We ran r2SCAN ΔSCF on r2SCAN+rVV10 geometries on a Cl atom (bonded to Al, and to Hf of the surface; one of 2 alike) of intact adsorbed AlCl3 on fluorinated monoclinic HfO2(001) with 7.6 × 10¹⁴ bridging F atoms/cm² (adsorbate coverage of 0.95 per nm²) (remark: not checked against measurements; one of several forms of this termination; the surface is metastable, as it has a lower form) and found that its EB(Cl 2p3/2) − EB(Cl 2p3/2, Cl bonded to Al in AlCl3 gas) is -1.60 eV, its ΔBE_initial(Cl 2p3/2) vs. Cl bonded to Al in AlCl3(g) is -0.26 eV and its final-state contribution to the Cl 2p3/2 core-level shift relative to Cl bonded to Al in gas-phase AlCl3 is -1.34 eV.

When a Cl atom (in Cl2MoO; bonded to Mo, and to Ir of the surface) of the adsorbed product of the step MoO2Cl2 → MoOCl2* + O* on bare Ir(111) (coverage 0.98 per nm²) is calculated with PBEsol ΔSCF on r2SCAN+rVV10 geometries (remark: not checked against measurements; the product may have lower forms), the ΔBE(Cl 2p3/2) vs. Cl bonded to Mo in MoO2Cl2(g) (adsorbate-free surface work function Φ added) is -2.21 eV.

When a Cl atom (in Cl4W; bonded to W; one of 4 alike) of the adsorbed product of the step O-H* + O-WCl5* → (O)2WCl4* + HCl (earlier: WCl6 binds at O-H and loses Cl as HCl) on am-SiO2 with a surface OH concentration of 4.1 per nm² (adsorbate coverage of 0.69 per nm²) is calculated with r2SCAN ΔSCF on r2SCAN+rVV10 geometries (remark: not checked against measurements; one small patch, and a learned potential made the glass; the surface is metastable, as it has a lower form; the product may have lower forms; less sure, as electrons probably drifted into a level that the hole pulls down), the EB(Cl 2p3/2) − EB(Cl 2p3/2, Cl bonded to W in WCl6 gas) is -1.01 eV and the final-state contribution to the Cl 2p3/2 core-level shift relative to Cl bonded to W in gas-phase WCl6 is -0.49 eV.